DFT results

## C10H8BrN3O2 (P21/m), +2% biaxial strain in the (001) plane, other dimensions held
HSE06+D3(BJ) results
theoretical bandgap: 3.4 eV

## Cd2CoC10N4O8H14Cl4 (P-1)
r²SCAN results
bulk modulus B: 20 GPa

## Nb3Fe2Au (P4/mmm)
PET-OMat-S (machine-learned potential) results
remark: without LO-TO splitting
ω_max(Γ): 229 cm^-1

## Mn3Ni (Pm-3n)
PBEsol results
mean atomic volume: 10 Å³ per atom

## TaWNb2Si4P4 (I4mm)
PBEsol results
formation energy: -0.7 eV/atom

## Ti4FeCu3 (P4/mmm)
PBEsol results
net spin moment: 0.2 μ_B/atom

## COSe (R3m)
DSH results
theoretical bandgap: 7.5 eV

## C48H26N20 (P-1), at 3 GPa
rVV10 results
maximum first-shell N–neighbour separation r_max: 1.381 angstrom
volumetric change: -11.94 %

## RbKZnSe (F-43m)
r²SCAN results
remark: without LO-TO splitting
ω_max(Γ): 111 cm^-1

## FeNi2Te4 (C2/m), -1% biaxial strain in the (100) plane
PBEsol results
mean atomic volume: 19 Å³ per atom

## TiPt2Al5 (I4/mmm)
HSE06 results
lowest zone-centre optic mode frequency (negative when imaginary): 84.00 cm^-1

## URuGa5 (P4/mmm)
PBEsol+SOC results
remark: not the ground state
net spin moment: 0.1 μ_B/atom

## orthorhombic perovskite YScO3, -1% strain applied along the [001] axis
r²SCAN results
median energy of optical transitions: 8.905 eV
E_strained − E_unstrained: 0.945 meV per atom
uniaxial normal stress (compression negative): -2.263 GPa

## InScBi (P4/nmm), using the MgScBi cell parameters
vdW-DF2 results
DOS near EF (about ±0.2 eV): 0.908 states/eV per atom

## CaLi (Pm-3m)
LAK results
mean atomic volume: 32 Å³ per atom

## MoVS2Se2 (P-6m2)
r2SCAN+D3(BJ) results
bulk modulus B: 49 GPa